1. AlN(10-10), with one NH2 on each top Al and one H on each top N, after adsorbing 2.2 HCl per nm², 0.93 nm² cell: HSE06//r2SCAN+rVV10 highest occupied energy level in the top half of the slab with respect to vacuum -7.14 eV, local LUMO energy in the slab's upper half (vacuum level as zero) -1.88 eV
2. β-Si3N4(0001) with surface densities of 6.0 nm⁻² NH2 and 6.0 nm⁻² NH, following replacement of 2.0 nm⁻² NH2 with F, 1.50 nm² cell: HSE06//r2SCAN+rVV10 highest occupied energy level in the top half of the slab with respect to vacuum -5.51 eV, local LUMO energy in the slab's upper half (vacuum level as zero) -0.64 eV
3. Br-covered Ge(100) at 4.7 Br atoms/nm², starting from the clean p(2×2) buckled-dimer surface, 1.28 nm² cell: HSE06//r2SCAN+rVV10 (remark: r2SCAN+rVV10 missed its lab check on level shifts) highest occupied energy level in the top half of the slab with respect to vacuum -6.18 eV, local LUMO energy in the slab's upper half (vacuum level as zero) -5.19 eV
4. Si(110) with one H on every top Si atom after H→Br exchange of 2.4 per nm², 1.25 nm² cell: HSE06//r2SCAN+rVV10 (remark: r2SCAN+rVV10 missed its lab check on level shifts) highest occupied energy level in the top half of the slab with respect to vacuum -5.54 eV, local LUMO energy in the slab's upper half (vacuum level as zero) -3.90 eV
5. initially bare α-quartz SiO2(0001), closed by siloxane bridges, after adsorbing 3.5 HCl per nm², 1.44 nm² cell: r2SCAN+rVV10 (remark: a rebuilt layer, which a real surface needn't reach) highest occupied energy level in the top half of the slab with respect to vacuum -8.17 eV, local LUMO energy in the slab's upper half (vacuum level as zero) -1.78 eV
6. GaN(0001) surface with 3/4 ML OH and 1/4 ML H2O atop Ga, after substitution of Cl for 5.7 OH per nm², 1.05 nm² cell: HSE06//r2SCAN+rVV10 (remark: a rebuilt layer, which a real surface needn't reach; the polar slab has an unscreened field; the starting surface has a lower form) highest occupied energy level in the top half of the slab with respect to vacuum -7.69 eV, local LUMO energy in the slab's upper half (vacuum level as zero) -3.73 eV
7. Si0.5Ge0.5(100)-(2×1), with one H on each dimer atom, after adsorbing 0.8 HF per nm², 1.23 nm² cell: HSE06//r2SCAN+rVV10 (remark: a rebuilt layer, which a real surface needn't reach; one random arrangement of the alloy; r2SCAN+rVV10 missed its lab check on level shifts) highest occupied energy level in the top half of the slab with respect to vacuum -5.33 eV, local LUMO energy in the slab's upper half (vacuum level as zero) -3.44 eV
8. a rearranged form of amorphous HfO2 with F, after replacing 3.3 O per nm² by 2 F each, 1.20 nm² cell: HSE06//r2SCAN+rVV10 (remark: a rebuilt layer, which a real surface needn't reach; one patch of a glass that a learned potential made; the slab may be too thin) highest occupied energy level in the top half of the slab with respect to vacuum -9.77 eV, local LUMO energy in the slab's upper half (vacuum level as zero) -3.41 eV